Simulation summary

Ca6PdO8 (Fm-3m, #225) by r2SCAN => avg. Bader vol. (Ca) 11.8 Å^3, avg. Bader vol. (Pd) 11.6 Å^3, avg. Bader vol. (O) 15.8 Å^3
Y4CuZn3 (P4/mmm, #123) by r2SCAN => avg. Bader vol. (Y) 17.4 Å^3, avg. Bader vol. (Cu) 26.1 Å^3, avg. Bader vol. (Zn) 27.3 Å^3
La2GaAl (P2_1/m, #11) by r2SCAN => avg. Bader vol. (La) 27.7 Å^3, avg. Bader vol. (Ga) 32.7 Å^3, avg. Bader vol. (Al) 27.4 Å^3
Fr3TiTe3 (C2/m, #12) by r2SCAN+rVV10 => avg. Bader vol. (Fr) 46.3 Å^3, avg. Bader vol. (Ti) 13.8 Å^3, avg. Bader vol. (Te) 57.0 Å^3
K2Cu2GeS4 (P2/c) by r2SCAN => avg. Bader vol. (K) 20.5 Å^3, avg. Bader vol. (Cu) 13.9 Å^3, avg. Bader vol. (Ge) 12.7 Å^3, avg. Bader vol. (S) 28.0 Å^3
Ba2BiSnS5 (Cmc2_1, #36) by r2SCAN+rVV10 => avg. Bader vol. (Ba) 26.6 Å^3, avg. Bader vol. (Bi) 23.5 Å^3, avg. Bader vol. (Sn) 19.8 Å^3, avg. Bader vol. (S) 30.4 Å^3
Na5TlO4 (Pbca, #61) by r2SCAN => avg. Bader vol. (Na) 9.3 Å^3, avg. Bader vol. (Tl) 23.1 Å^3, avg. Bader vol. (O) 21.2 Å^3
HgP2 (P6_3/mmc, #194) by r2SCAN+rVV10 => avg. Bader vol. (Hg) 28.5 Å^3, avg. Bader vol. (P) 19.5 Å^3